Q: What does HSE give for rhombohedral BeCd3TeS3 (R3m, rhombohedral) (remark: doubtful: two programs disagree under PBEsol)?
A: The V/N is 24.3 Å³/atom.